Calculated properties

| crystal | symmetry | system | theory | remark | E_form [eV] |
|---|---|---|---|---|---|
| TaSi4C5 | P3m1, no. 156 | neutral oxygen in an interstitial position, 40-atom cell, from the pure elements | MACE-MPA-0 (machine-learned potential) | - | -0.3 |
| CuPt-ordered Ga0.5Al0.5As | - | neutral arsenic vacancy defect (next to 3 Al and 1 Ga), 28-atom cell, from the pure elements | PBE+D3 | doubtful: it includes the strain energy of another functional's geometry | 4.1 |
| TiAl3 | C2/m | neutral Ti vacancy, 24-atom cell, Ti-rich | GGA-PBE | doubtful: it includes the strain energy of another functional's geometry | 2.0 |
| ordered Ta0.5Nb0.5N | Cm, no. 8 | neutral tantalum-on-niobium antisite defect (site 2 of 2), 24-atom cell, from the pure elements | GGA-PBE | - | 0.0 |
| ordered Ga0.5Al0.5P | R3m, no. 160 | neutral gallium vacancy defect, 28-atom cell, from the pure elements | r²SCAN | doubtful: it includes the strain energy of another functional's geometry | 3.4 |
| Li2LuIn | Fm-3m, no. 225 | neutral lutetium vacancy defect, 32-atom cell, from the pure elements | MACE-MPA-0 (machine-learned potential) | - | 0.3 |
| ordered In0.5Ga0.5N | R3m, no. 160 | neutral gallium vacancy defect, 28-atom cell, from the pure elements | PET-OMat-S (machine-learned potential) | - | 6.6 |
| Pt3Fe | P4/mmm | neutral Pt vacancy (site 2 of 2), 32-atom cell, Pt-rich | SevenNet-0 (machine-learned potential) | - | 1.2 |
| In3GaTe2Se2 | P3m1, no. 156 | neutral indium vacancy defect (site 1 of 3), 32-atom cell, from the pure elements | SevenNet-l3i5+D3(BJ) (machine-learned potential) | - | 1.7 |
| Ti4CN3 | P4/mmm | neutral N-on-C antisite, 32-atom cell, from the pure elements | GGA-PBEsol | - | -2.0 |
| Sc3GaAlN5 | Cm, no. 8 | neutral scandium vacancy defect (site 2 of 3), 30-atom cell, from the pure elements | GGA-PBEsol | - | 9.1 |
| hexagonal La2O3 | - | neutral oxygen vacancy defect (6-fold site), under +1.5% of biaxial strain in the (0001) plane, 30-atom cell, La-rich | GGA-PBEsol | - | 0.5 |